Simulation summary

crystal	functional	Nb-Si distance (new bond in the first product) [Å]	Nb-Si Mayer bond order (new bond in the first product)	Hirshfeld charge on the Nb in the first product [e]	H-N distance (new bond in the second product) [Å]	H-N Mayer bond order (new bond in the second product)
the gas-phase silylation Nb(N(CH3)2)5 + SiH4 → Nb(N(CH3)2)4(SiH3) + HN(CH3)2	ωB97X-D3(BJ)	2.62	0.95	0.73	1.01	0.98